{"compound": "cation-codoped polar orthorhombic ZrO2 containing Sr (3.12% of cation sites) and Nb (6.25% of cation sites)", "system": "fully relaxed Zr29Nb2SrO64 supercell, one special quasi-random structure", "method": "r2SCAN+rVV10", "remark": "not checked against measurements", "BH [GPa]": 200, "GH [GPa]": 104}
{"compound": "O-vacancy defect in an a-In-Ti-O film composition of In:Ti = 5:1 (atomic)", "system": "averaged over sites, Fermi level at EC, chemical potential from ½O2", "method": "r²SCAN", "remark": "a learned potential made the glass; not checked against measurements; single trapped electrons weren't searched, and may be lower in hybrids; some of its traps are shallow in r2SCAN, and may ionise in a larger cell", "defect formation energy, q = 0 [eV]": 3.66}
{"compound": "the reaction Ni(PF3)4(g) + SiH2Cl2(g) → NiSi(s) + 4 PF3(g) + 2 HCl(g)", "method": "r2SCAN+rVV10//rev-vdW-DF2", "remark": "this method missed its lab check, putting depositions too far uphill", "Gibbs free energy of reaction at 200 °C and 1 bar partial pressure of each gas [eV]": 0.02, "Gibbs free energy of reaction at 300 °C and 1 bar partial pressure of each gas [eV]": -0.57, "Gibbs free energy of reaction at 400 °C and 1 bar partial pressure of each gas [eV]": -1.16}
{"compound": "reaction Ru(CH3)Cp(CO)2* → Ru(cyclo[CCHCHCHCH])(CH3)(CO)2* + H* on Ru(0001) precovered with 6.3 CH3 per nm²", "system": "1.59 nm² surface supercell", "method": "r2SCAN+rVV10//rev-vdW-DF2", "remark": "the same calculation in rev-vdW-DF2 missed its lab check on clean surfaces' barriers; the layer rearranges into a higher form than its reference, and a lower one may exist; the search may have missed a lower arrangement of the layer; any barrier to entering the layer is left out", "ETS relative to the gas-phase reactant [eV]": -1.10}
{"compound": "alpha-quartz silica", "space_group": "P3_221", "system": "F_{O}–Al_{Si} complex, most stable configuration of each charge state", "method": "DD-r2SCAN", "remark": "the pair may not be bound; not checked against measurements", "ΔV_rel (q = -2, EF = EV) [Å^3]": 11.6, "V_rel (q = -2, EF = CBM) [Å^3]": -29.7, "dE_f/dε_∥ ((001) biaxial strain, tension positive, charge state -2, EF = E_VBM) [meV/%]": -56, "dE_f/dε for uniaxial stress ∥ [100] (ε > 0 in tension, q = -2, EF = E_VBM, min. over orientations) [meV/%]": -48, "max. dE_f/dε over orientations (uniaxial stress ∥ [100], tensile ε > 0, q = -2, EF = E_VBM) [meV/%]": -1}
{"compound": "amorphous In-Zn oxide (In:Zn = 1:5)", "system": "In atom (bonded to 6 O at 2.13 to 2.29 Å), defect-free, quenched sample 5", "method": "HSE06 on r2SCAN geometries", "remark": "such values missed their lab check, which had only other elements; a learned potential made the glass", "¹¹⁵In NMR quadrupolar coupling parameter C_Q [MHz]": 174}
{"compound": "tetragonal hafnium silicate", "space_group": "I4_1/amd", "system": "Sn_{Hf} center, M_tot = 1 μ_B at q = +1, M_tot = 0 μ_B at q = 0", "method": "DD-r2SCAN", "remark": "from an extrapolated curve; such values missed their lab check", "Franck–Condon energy EFC in final charge state +1, from the ground-state geometry of initial charge state 0 [eV]": 1.48, "mean number of phonons emitted (Huang–Rhys factor) on relaxing in charge state +1 from the charge 0 geometry": 43}
{"compound": "clean (111) surface of aluminum", "system": "O atom (in CO; bonded to C; O-C 1.14 Å) of the adsorbed product of the step Co(C5H5)(CO)* → Co(C5H5)* + CO* (earlier: CoCp(CO)2 dissociates at its bond to CO), coverage 0.91 × 10¹⁴ cm⁻²", "method": "r2SCAN on r2SCAN+rVV10 geometries", "remark": "the product may have lower forms", "net Bader charge of the oxygen atom in the ground state [e]": -1.11, "atoms-in-molecules (AIM) charge on O with the core vacancy present and its charge counted [e]": -0.73, "increase in the adsorbate's Bader electron population with the core hole (an overestimate of the charge transfer)": 1.13}
{"compound": "CH3CH2CH2CH3 adsorbed on Rh(100)", "method": "r2SCAN+rVV10//rev-vdW-DF2", "remark": "the same calculation in rev-vdW-DF2 missed its lab check on binding energies", "free energy of adsorption with harmonic vibrational contributions at 200 °C and 10 Pa [eV]": 0.35, "free energy of adsorption with harmonic vibrational contributions at 300 °C and 10 Pa [eV]": 0.58, "free energy of adsorption with harmonic vibrational contributions at 400 °C and 10 Pa [eV]": 0.81}
{"compound": "HZO", "space_group": "Pc", "system": "Sc_{Hf}–C_{O} complex, polar orthorhombic phase, Hf and Zr in alternate (001) planes, charge +2, spin 1/2, on the O site with 1 Hf and 2 Zr at a mean 2.11 Å, about C1 symmetry, nucleus: Sc with 6 O at 2.04 to 2.17 Å and 1 C at 2.26 Å, part of the defect, 2.26 Å from the atom with the most spin", "method": "PBEsol on HSE06 geometries", "remark": "transition-metal guests' couplings missed their lab check", "scandium-45 isotropic hyperfine constant [MHz]": 5.07, "⁴⁵Sc dipolar hyperfine coupling constant T (A∥ = a_iso + 2T) [MHz]": 12.9}
{"compound": "bare Ta(110)", "system": "surface Ta atom (bonded to 10 Ta, and to Cl and Si of the adsorbate; 0.1 Å above the adsorbate-free surface's top heavy atom) beside the adsorbed product of the step SiH2Cl* → SiH2* + Cl* (earlier: SiH2Cl2 dissociates at its bond to Cl), coverage 0.81 per nm²", "method": "PBEsol ΔSCF on r2SCAN+rVV10 geometries", "remark": "its lab check passed, but had no case like this; the product may have lower forms", "Ta 4f7/2 binding energy (referenced to the Fermi level, calibrated to one measured line) [eV]": 22.03, "ΔEB(Ta 4f7/2) relative to the substrate line [eV]": 0.47}
{"compound": "hexagonal silicon carbide", "space_group": "P6_3mc", "system": "In substituting for Si at the 90° Si-core basal Shockley partial, 4H polytype, Burgers vector 1/3⟨1-100⟩, line along ⟨11-20⟩, glide plane (0001), core structure: glide set, with the single-period reconstruction, one defect per 12.3 Å of line", "method": "r²SCAN", "remark": "this method missed its lab check in Si; the clean core has a lower form, which was corrected for", "binding energy to the dislocation in charge state -1 (positive = attractive) [eV]": 1.04, "binding energy to the dislocation in charge state 0 (positive = attractive) [eV]": 1.56}
{"compound": "H interstitial in amorphous In-Sn-Zn-O (In:Sn:Zn = 4:1:1)", "method": "HISS", "remark": "a learned potential made the glass; not checked against measurements; some of its traps are shallow in r2SCAN, and may ionise in a larger cell", "spread (1σ) of the +1/-1 defect transition level over sites [eV]": 0.25, "spread (1σ) of the +1/-1 defect transition level over sites, once any downhill hop has occurred in each charge state [eV]": 0.25}
{"compound": "amorphous GaF3 model", "system": "top Ga atom (originally bonded to 5 F) carrying 1 HCOO (the surface has 1 F fewer), surface unit cell of 1.39 nm²", "method": "r2SCAN+rVV10", "remark": "one site of one small amorphous model", "Bader net atomic charge (NAC) of Ga [e]": 2.15, "total net charge on the ligands (Bader) [e]": -0.61, "outward shift of the Ga atom [Å]": 0.24, "shortest gallium–surface bond length [Å]": 1.87, "residual coordination number of the Ga atom to the surface": 3}
{"compound": "w-aluminum nitride", "system": "C_{i} center, charge +1, Cs symmetry, atom: the defect's C, with 1 N and 2 Al as neighbours", "method": "r²SCAN", "on-site IFC along the stiffest principal axis (rest of the lattice fixed) [eV/Å²]": 74.2, "self-force constant along the middle principal axis with the rest of the lattice frozen [eV/Å²]": 20.2, "smallest eigenvalue of the on-site force-constant matrix with all other atoms held fixed [eV/Å²]": 7.31}
{"compound": "reaction Sc(Me-amd)Cp2* → Sc(cyclo[CCHCHCHCH])(Me-amd)(Cp)* + H* on Al/Sc-terminated Al3Sc(111) precovered with 2.5 CH3CH(CH2)CH3 per nm²", "system": "2.03 nm² cell, Me-amd: N,N'-dimethylacetamidinate", "method": "harmonic transition-state theory on r2SCAN+rVV10//rev-vdW-DF2", "remark": "the same calculation in rev-vdW-DF2 missed its lab check on clean surfaces' barriers; may be too fast, as any rise to the separated fragments isn't counted", "log10 of the forward rate constant in s⁻¹ at 200 °C": 0.2, "log10 of the forward rate constant in s⁻¹ at 300 °C": 2.5, "log10 of the forward rate constant in s⁻¹ at 400 °C": 4.1}
{"compound": "amorphous indium gallium zinc oxide with an atomic ratio of In:Ga:Zn = 5:1:6", "system": "Zn atom (bonded to 5 O; to 4 O without the defect; 3.99 Å from the defect) at an O vacancy holding one H (charge +1; as H on metal; the missing O was bonded to 2 In and 1 Ga; nearest metals Ga at 1.8 Å, In at 2.5 Å, In at 2.5 Å, Zn at 3.2 Å and In at 3.6 Å)", "method": "LAK on r2SCAN geometries", "remark": "such values missed their lab check; a learned potential made the glass", "⁶⁷Zn NMR quadrupolar coupling parameter C_Q [MHz]": -11.6}
{"compound": "reaction HfH(NH2)CpCl* → HfHCpCl* + NH2* on Hf/N-terminated HfN(100)", "method": "optB88-vdW//rev-vdW-DF2", "remark": "the same calculation in rev-vdW-DF2 missed its lab check", "activation energy from the adsorbed reactant [eV]": 0.86}
{"compound": "cubic ruthenium monosilicide", "space_group": "Pm-3m", "system": "copper diffusing by the vacancy mechanism, replacing ruthenium, with a ruthenium-site vacancy as its partner", "method": "RPBE on r2SCAN geometries", "remark": "not checked against measurements", "impurity–vacancy binding energy (positive if attractive) [eV]": 0.07}
{"compound": "clean monoclinic HfO2(001) slab", "system": "Al atom (bonded to O and 2 C, and to O of the surface) of intact adsorbed AlMe2(OiPr), coverage 0.95 × 10¹⁴ cm⁻²", "method": "r2SCAN ΔSCF on r2SCAN+rVV10 geometries", "remark": "its lab check passed, but had no case like this; the surface is metastable, as it has a lower form; its calibration, in a metal, may not carry over; at best metastable, as a reacted form is lower; a bond of the surface opens", "Al 2p3/2 BE (vs. E_vac of the adsorbate-free surface, one-point calibration to experiment) [eV]": 78.45}
{"compound": "alpha-alumina", "space_group": "R-3c", "system": "Mo_{Al} center, charge +2, spin 1/2, about C1 symmetry, nucleus: O with 3 Al at 1.89 to 2.05 Å and 1 Mo at 1.93 Å, 1.93 Å from the atom with the most spin", "method": "r2SCAN on HSE06 geometries", "remark": "in a test radical the isotropic part was over 25% off the all-electron value", "isotropic hyperfine parameter a for ¹⁷O [MHz]": -8.01, "uniaxial hyperfine constant b of the oxygen-17 nucleus (A∥ = a + 2b) [MHz]": -11.4}
{"compound": "amorphous InZnO_x (In/Zn = 1/1)", "system": "O atom (neighbours Zn at 1.96 Å (which has 4 O), Zn at 1.98 Å (4 O), In at 2.09 Å (5 O), In at 2.28 Å (6 O)), quenched sample no. 7, free of defects, convolved with a 1 eV broadening function, energies calibrated on the observed peak of ZnO", "method": "r2SCAN with half a core hole", "remark": "not checked against measurements; a learned potential made the glass", "oxygen K-edge photoabsorption cross section at peak 1 of 2 [Mb]": 0.86, "maximum cross-section σ_max of O K-edge absorption peak 2 of 2 [Mb]": 1.12}
{"compound": "clean (0001) surface of cobalt", "system": "surface Co atom (bonded to 9 Co, and to N and 2 Si of the adsorbate; level with the adsorbate-free surface's top heavy atom) beside intact adsorbed trisilylamine, coverage 1.19 × 10¹⁴ cm⁻²", "method": "RPBE ΔSCF on r2SCAN+rVV10 geometries", "remark": "its lab check passed, but had no case like this; its calibration, in a metal, may not carry over; at best metastable, as a reacted form is lower; about the mean of a spin-split line", "Co 2p3/2 binding energy (referenced to the Fermi level, calibrated to one measured line) [eV]": 778.22}
{"compound": "single Bi adatom on bare CoSi2(111), ending in a Si-Co-Si trilayer", "method": "transition-state theory on rev-vdW-DF2 with r2SCAN+rVV10's prefactor", "remark": "the same calculation in r2SCAN+rVV10 missed its lab check on barriers", "adatom hop rate per path along the easy diffusion direction at 25 °C [s⁻¹]": 230, "adatom hop rate per path along the easy diffusion direction at 100 °C [s⁻¹]": 22000, "adatom hop rate per path along the easy diffusion direction at 250 °C [s⁻¹]": 3.9e+06, "adatom hop rate per path along the easy diffusion direction at 400 °C [s⁻¹]": 6.9e+07}
{"compound": "TiN/Al0.67Sc0.33N/TiN stack in short circuit ((0001)-oriented wurtzite film, Ti-terminated (111) electrodes)", "system": "8 cation planes thick, ordered alloy with zigzag chains of the rarer cation, rock-salt TiN strained to fit the film, single domain, with Y in place of all the outermost cations at its top interface, polarized away from the top interface, at the interface that the polarization points away from", "method": "r2SCAN+rVV10", "remark": "not checked against measurements; the electrode is strained by up to 5.6%; the film reconstructed here", "area-normalised count of contacts from film nitrogen to electrode titanium [per nm²]": 25.3, "min. contact length (film N to electrode Ti) [Å]": 1.89, "average N–Ti contact length (N in the film, Ti in the electrode) [Å]": 2.11, "area-normalised count of contacts from film yttrium to electrode titanium [per nm²]": 43.4, "min. contact length (film Y to electrode Ti) [Å]": 2.99, "average Y–Ti contact length (Y in the film, Ti in the electrode) [Å]": 3.51}
{"compound": "amorphous InGaZnO4 with one added Ir atom", "system": "EF halfway between the valence and conduction band edges", "method": "r²SCAN", "remark": "not checked against measurements; a learned potential made the glass; charge or spin leaves the guest in some cells", "most stable charge state [e]": 3}
{"compound": "amorphous Ga-Zn oxide (Ga:Zn = 1:5)", "system": "O atom (neighbours Ga at 1.80 Å (which has 3 O), Zn at 2.06 Å (4 O), Zn at 2.11 Å (4 O), Zn at 2.16 Å (4 O); 2.41 Å from the defect) at an O vacancy (charge +2; the missing O was bonded to 2 Ga and 1 Zn; nearest metals Ga at 1.9 Å, Zn at 2.2 Å, Zn at 3.3 Å, Zn at 3.5 Å and Zn at 3.5 Å)", "method": "r2SCAN ΔSCF", "remark": "not checked against measurements; a learned potential made the glass; includes a lasting rearrangement of the glass; without the cell's charged background, about 0.2 eV higher per unit of positive charge", "O 1s core-level shift (CLS) from the mean O binding energy in the pristine film [eV]": 0.56}
{"compound": "GaN(10-10) terminated by one OH per top Ga and one H per top N, loaded with 1.0 HCl/nm²", "system": "surface unit cell of 0.99 nm²", "method": "r2SCAN+rVV10", "remark": "a rebuilt layer, which a real surface needn't reach", "change in the vacuum level from the unmodified surface, with potentials aligned deep in the slab [eV]": 0.05}
{"compound": "the reaction dmap* → CH3N(CH3)CH2C(CH3)O* + H* on Al-terminated Ni2Al3(10-11)", "system": "dmap: 1-dimethylamino-2-propoxide", "method": "r2SCAN+rVV10//rev-vdW-DF2", "remark": "the same calculation in rev-vdW-DF2 missed its lab check; the barrier may be too low, as DFT didn't follow the whole path", "activation energy from the adsorbed reactant [eV]": 1.66}
{"compound": "hydrogen-terminated silicon (100)-(2×1) with one hydrogen atom at each end of every dimer", "system": "gain peak (mostly the antisymmetric C-H stretch of CH3 bonded to C; the higher in wavenumber of 2 such) in the infrared difference spectrum (after less before, reacting groups only, field normal to the surface, 20 cm-1 line width) of the step Si-H* + Hf(MeCp)2Me(OMe) → Si-Hf(MeCp)2(OMe)* + CH4, 1.2 nm² supercell", "method": "r2SCAN+rVV10", "remark": "not checked against measurements; the product may have lower forms", "ΔIIR gained per cell (equal-height single line) [km/mol]": 3.7}
{"compound": "MFM capacitor at V = 0 (film: Pca21 ZrO2 (001), both electrodes: MoN (0001) with Mo termination)", "system": "8 cation layers thick, NiAs-type MoN strained to match the film, abrupt interfaces, single domain, polarization referenced to cubic fluorite", "method": "LDA on r2SCAN+rVV10 geometries", "remark": "the same calculation in r2SCAN+rVV10 missed its lab check; the electrode is strained by up to 7.6%; includes any change in the interface's bonding", "n-type Schottky barrier for P away from the electrode relative to P toward it [eV]": -0.88}
{"compound": "amorphous InZnO_x (In/Zn = 1/3)", "system": "Zn atom (bonded to 3 O and 1 H; to 5 O without the defect; 1.70 Å from the defect) at an O vacancy with one H 2.5 Å away (charge -1; as H on metal; the missing O was bonded to 1 In and 3 Zn; the metals nearest to the vacant site are Zn at 1.5 Å, Zn at 1.7 Å, In at 2.1 Å, Zn at 2.1 Å and Zn at 3.1 Å)", "method": "HSE06 on r2SCAN geometries", "remark": "such values missed their lab check; a learned potential made the glass; it may ionize in a larger cell; metals trap two of the electrons, and in HSE06 such forms are almost never as stable as charge +1", "⁶⁷Zn NMR quadrupolar coupling parameter C_Q [MHz]": -20.3}